Calculated properties

According to transition-state theory on ωB97M-V//r²SCAN+rVV10, the reaction O-[C3H7Cl2Si]* + HfCl4 → O-HfCl3* + [C3H7Cl2Si]Cl* at a full inhibitor layer of trichloro(propyl)silane (bound by Si(nPr)Cl3 + H* → SiC3H7Cl2* + HCl; 2.5 per nm²), less one molecule per cell, on OH-terminated amorphous HfO₂ (6.7 OH nm⁻²) (supercell area 1.19 nm², p_gas = 10 Pa) (remark: not checked against measurements; an unconfirmed saddle; one patch of a glass that a learned potential made; with estimated vibrations) has a log10 of the rate constant of the reaction from the adsorbed state in s⁻¹ (250 °C) of -2.1.